DFT results

Q: What does HSE06 on r²SCAN geometries give for an H atom (of a hydroxyl; nearest O at 0.964 and 2.40 Å; its O has In at 2.11 Å (which has 4 O), In at 2.13 Å (5 O)) at an O vacancy holding two H (charge +2; as one H on metal and a hydroxyl; the missing O was bonded to 2 In and 2 Zn; nearest metals In at 2.0 Å, In at 2.2 Å, Zn at 2.2 Å, Zn at 2.3 Å and Ga at 3.4 Å) in low-density amorphous InGaZnO₄ (5.24 g/cm³) (remark: such values missed their lab check, which had only other elements; a learned potential made the glass)?
A: The ²H quadrupole coupling constant C_Q is 0.312 MHz and the asymmetry parameter η of the electric field gradient tensor is 0.03.